Simulation summary

| Formula | Symmetry | System | Functional | Remark | Result | expt. |
|---|---|---|---|---|---|---|
| NaMgP | R-3m, #166 | - | r2SCAN | - | crystal density 2.029 g/cm³; average distance from each atom to its closest neighbor 2.682 Å; unit cell dimension a 4.400 Å; c-axis lattice parameter 22.92 Å; average distance from the P site to its 8 nearest neighbors 2.760 Å | - |
| Ga6AlN7 | R3m, #160 | - | r2SCAN | - | crystal density 5.735 g/cm³; average distance from each atom to its closest neighbor 1.933 Å; unit cell dimension a 3.168 Å; c-axis lattice parameter 54.32 Å; average distance from the N site to its 4 nearest neighbors 1.940 Å | - |
| MoWSe3Te | P3m1 | - | r2SCAN+D3(BJ) | - | crystal density 8.242 g/cm³; average distance from each atom to its closest neighbor 2.562 Å; unit cell dimension a 3.354 Å; c-axis lattice parameter 13.33 Å; average distance from the Mo site to its 6 nearest neighbors 2.612 Å | - |
| CdGaF6 | R-3, #148 | - | r2SCAN | doubtful | crystal density 4.696 g/cm³; average distance from each atom to its closest neighbor 1.918 Å; unit cell dimension a 5.082 Å; c-axis lattice parameter 14.04 Å; average distance from the Ga site to its 6 nearest neighbors 1.884 Å | - |
| LaY3Ag4Te8 | P1, #1 | - | HSE06 | - | crystal density 6.258 g/cm³; average distance from each atom to its closest neighbor 2.918 Å; unit cell dimension a 4.642 Å; lattice constant b 7.196 Å; c-axis lattice parameter 14.76 Å; average bond length from Y to its 9 closest atoms 3.308 Å | - |
| AgIn3As2Se2 | P-4m2 | - | r2SCAN | - | crystal density 5.572 g/cm³; average distance from each atom to its closest neighbor 2.637 Å; unit cell dimension a 4.289 Å; c-axis lattice parameter 12.32 Å; average distance from the In site to its 4 nearest neighbors 2.636 Å | - |
| CaNi3 | R-3m, #166 | - | PBEsol | - | crystal density 5.528 g/cm³; average distance from each atom to its closest neighbor 2.408 Å; unit cell dimension a 3.981 Å; c-axis lattice parameter 14.19 Å; average distance from the Ca site to its 2 nearest neighbors 2.675 Å | - |
| RuB | P6_3/mmc, #194 | - | r2SCAN | - | crystal density 9.144 g/cm³; average distance from each atom to its closest neighbor 2.188 Å; unit cell dimension a 2.857 Å; c-axis lattice parameter 5.748 Å; minimum nearest-neighbour distance for Ru 2.188 Å | - |
| La6As2SbP3 | C2/m | - | r2SCAN | - | crystal density 5.573 g/cm³; average distance from each atom to its closest neighbor 3.046 Å; unit cell dimension a 19.10 Å; lattice constant b 4.375 Å; c-axis lattice parameter 8.779 Å; cell angle beta (conventional cell) 103.4 deg | - |
| ordered Hg0.2Zn0.8Te | P3m1, #156 | - | r2SCAN | - | crystal density 6.110 g/cm³; average distance from each atom to its closest neighbor 2.667 Å; unit cell dimension a 4.371 Å; c-axis lattice parameter 36.14 Å; average distance from the Hg site to its 4 nearest neighbors 2.794 Å | - |
| SrFeIrSe6 | P312 | - | PBEsol | - | crystal density 6.696 g/cm³; average distance from each atom to its closest neighbor 2.465 Å; unit cell dimension a 6.733 Å; c-axis lattice parameter 5.113 Å; average distance from the Fe site to its 6 nearest neighbors 2.389 Å | - |
| BeGePAs | I2_12_12_1, #24 | - | HSE06 | - | crystal density 4.205 g/cm³; average distance from each atom to its closest neighbor 2.237 Å; unit cell dimension a 5.277 Å; lattice constant b 5.289 Å; c-axis lattice parameter 10.61 Å; average bond length from Ge to its 4 closest atoms 2.378 Å | - |
| AlZn | Cm, #8 | - | r2SCAN | - | crystal density 5.009 g/cm³; average distance from each atom to its closest neighbor 2.753 Å; unit cell dimension a 9.189 Å; lattice constant b 2.783 Å; c-axis lattice parameter 7.876 Å; cell angle beta (conventional cell) 114.2 deg | - |
| HfV2Se4 | Imma, #74 | - | PBEsol | - | crystal density 7.324 g/cm³; average distance from each atom to its closest neighbor 2.558 Å; unit cell dimension a 8.252 Å; lattice constant b 8.259 Å; c-axis lattice parameter 7.934 Å; average distance from the Se site to its 7 nearest neighbors 2.791 Å | - |
| RhPS | P2_13, #198 | - | HSE06 | - | crystal density 6.183 g/cm³; average distance from each atom to its closest neighbor 2.208 Å; unit cell dimension a 5.628 Å; average bond length from Rh to its 6 closest atoms 2.363 Å | RhPS (pyrite type): density 6.14 g/cm³ (298 K, X-ray density) |
| LiCd2InSe2S2 | Fmm2 | - | r2SCAN | - | crystal density 4.579 g/cm³; average distance from each atom to its closest neighbor 2.511 Å; unit cell dimension a 8.379 Å; lattice constant b 8.402 Å; c-axis lattice parameter 11.72 Å; average distance from the Li site to its 4 nearest neighbors 2.507 Å | - |
| Mn2Fe2In3Ga | Fmmm, #69 | - | PBEsol | not the ground state | crystal density 8.645 g/cm³; average distance from each atom to its closest neighbor 2.769 Å; unit cell dimension a 7.775 Å; lattice constant b 7.890 Å; c-axis lattice parameter 7.963 Å; average bond length from Ga to its 12 closest atoms 2.785 Å | - |
| Rb2LiInF6 | Fm-3m, #225 | - | r2SCAN | - | crystal density 4.588 g/cm³; average distance from each atom to its closest neighbor 2.263 Å; unit cell dimension a 8.381 Å; average distance from the In site to its 6 nearest neighbors 2.085 Å | - |
| ordered GaP0.25As0.75 | P-4m2, #115 | - | r2SCAN | - | crystal density 5.027 g/cm³; average distance from each atom to its closest neighbor 2.422 Å; unit cell dimension a 3.968 Å; c-axis lattice parameter 11.22 Å; average distance from the Ga site to its 4 nearest neighbors 2.430 Å | - |
| InGeCrF6 | P3, #143 | uniaxial strain ∥ [11-20]: +1.5% | rVV10 | - | crystal density 3.984 g/cm³; average distance from each atom to its closest neighbor 2.011 Å; ⟨ε_⊥⟩ -0.736 % | - |
| Cd3AsBr2Cl | Pm, #6 | - | PBEsol | - | crystal density 4.273 g/cm³; average distance from each atom to its closest neighbor 2.576 Å; unit cell dimension a 7.134 Å; lattice constant b 4.461 Å; c-axis lattice parameter 7.418 Å; cell angle beta (conventional cell) 91.09 deg | - |
| AlTaO4 | I4_1md, #109 | - | HSE06 | - | crystal density 7.317 g/cm³; average distance from each atom to its closest neighbor 1.901 Å; unit cell dimension a 6.466 Å; c-axis lattice parameter 5.904 Å; average bond length from Ta to its 6 closest atoms 1.979 Å | AlTaO4 (alumotantite, Pbcn): density 7.47 g/cm³ |
| BaAgAuSiSe4 | C2, #5 | - | HSE06 | - | crystal density 5.939 g/cm³; average distance from each atom to its closest neighbor 2.479 Å; unit cell dimension a 10.05 Å; lattice constant b 8.390 Å; c-axis lattice parameter 6.809 Å; cell angle beta (conventional cell) 130.1 deg | - |
| Tl2PdF3Br | Amm2 | - | HSE06 | - | crystal density 6.480 g/cm³; average distance from each atom to its closest neighbor 2.298 Å; unit cell dimension a 3.908 Å; lattice constant b 10.06 Å; c-axis lattice parameter 8.497 Å; average bond length from Tl to its 6 closest atoms 2.958 Å | - |
| Mg2PbGePAs3 | P1, #1 | - | HSE06 | - | crystal density 4.639 g/cm³; average distance from each atom to its closest neighbor 2.464 Å; unit cell dimension a 5.977 Å; lattice constant b 6.021 Å; c-axis lattice parameter 7.172 Å; average distance from the Ge site to its 4 nearest neighbors 2.413 Å | - |
| PdPt5Sn2 | I4/mmm | - | r2SCAN | - | crystal density 16.86 g/cm³; average distance from each atom to its closest neighbor 2.841 Å; unit cell dimension a 5.682 Å; c-axis lattice parameter 8.048 Å; average bond length from Pt to its 12 closest atoms 2.842 Å; average bond length from Pd to its 12 closest atoms 2.842 Å | - |
| Hf2InN | R3m | - | r2SCAN | - | crystal density 12.03 g/cm³; average distance from each atom to its closest neighbor 2.452 Å; unit cell dimension a 3.227 Å; c-axis lattice parameter 22.31 Å; minimum nearest-neighbour distance for In 3.081 Å | - |
| Ni7Au | Fm-3m, #225 | - | r2SCAN | - | crystal density 10.94 g/cm³; average distance from each atom to its closest neighbor 2.536 Å; unit cell dimension a 7.173 Å; average distance from the Au site to its 12 nearest neighbors 2.536 Å | - |
| Cd3Sn3Bi2AsSb3 | Cm, #8 | - | r2SCAN | - | crystal density 6.155 g/cm³; average distance from each atom to its closest neighbor 2.759 Å; unit cell dimension a 8.038 Å; lattice constant b 13.94 Å; c-axis lattice parameter 7.934 Å; cell angle beta (conventional cell) 109.7 deg | - |
| FrCsAgAlCl6 | F-43m, #216 | - | r2SCAN | - | crystal density 4.308 g/cm³; average distance from each atom to its closest neighbor 2.655 Å; unit cell dimension a 10.28 Å; average distance from the Al site to its 6 nearest neighbors 2.356 Å | - |
| Ti3GeO8 | P-4m2, #115 | - | r2SCAN | - | crystal density 4.249 g/cm³; average distance from each atom to its closest neighbor 1.908 Å; unit cell dimension a 3.736 Å; c-axis lattice parameter 9.636 Å; average distance from the Ti site to its 6 nearest neighbors 1.949 Å | - |
| MnPtNi2 | I-4m2, #119 | - | r2SCAN | - | crystal density 12.04 g/cm³; average distance from each atom to its closest neighbor 2.613 Å; average bond length from Mn to its 12 closest atoms 2.617 Å | - |